Computed values

r²SCAN run on Sc2PdPt9 in P4/mmm finished: states at the Fermi level per eV per atom of its element (Sc 3d) = 0.23, states at the Fermi level per eV per atom of its element (Pd 4d) = 0.88, states at the Fermi level per eV per atom of its element (Pt 5d) = 0.97
r²SCAN run on triclinic Tl₃Yb₈ in P1̄ finished: states at the Fermi level per eV per atom of its element (Yb 5d) = 0.39, states at the Fermi level per eV per atom of its element (Yb 4f) = 0.60, states at the Fermi level per eV per atom of its element (Tl 6s) = 0.011, states at the Fermi level per eV per atom of its element (Tl 6p) = 0.32
r²SCAN run on monoclinic Au₃Cu₂Pt in C2/m finished: states at the Fermi level per eV per atom of its element (Pt 5d) = 0.34, states at the Fermi level per eV per atom of its element (Cu 3d) = 0.13, states at the Fermi level per eV per atom of its element (Au 5d) = 0.085
r²SCAN run on monoclinic Ir₃Ni₄Zn in C2/m finished: states at the Fermi level per eV per atom of its element (Ni 3d) = 0.95, states at the Fermi level per eV per atom of its element (Ir 5d) = 0.88, states at the Fermi level per eV per atom of its element (Zn 3d) = 0.017